Calculated properties

We ran LAK on ordered Mg0.5Zn0.5Se [P-4m2] (-0.5% (100) biaxial strain) and found that its hole effective mass mh* harmonically averaged over directions is 0.454 m_0, its strain-induced change in total energy is 0.455 meV per atom and its avg. in-plane stress (+ = tension) is -0.599 GPa.

When B4N3P [R-3m] is calculated with GFN1-xTB (tight binding) (remark: doubtful), the hole effective mass mh* harmonically averaged over directions is 4.783 m_0.

When spinel nickel germanate ((001) in-plane biaxial strain of +1.5%, no out-of-plane cell relaxation) is calculated with GGA-PBEsol, the hole effective mass mh* harmonically averaged over directions is 1.634 m_0, the maximum spin magnetic moment on a single atom is 1.543 μ_B, the strain-induced change in total energy is 5.859 meV per atom and the avg. in-plane stress (+ = tension) is 6.435 GPa. When unstrained Ni2GeO4 (cubic, Fd-3m) is measured, the ordered moment is 2.2 μB (for Ni, 4.2 K).

When MgLu2O4 [I4/mmm] is calculated with revPBE+D3(BJ), the hole effective mass mh* harmonically averaged over directions is 1.327 m_0.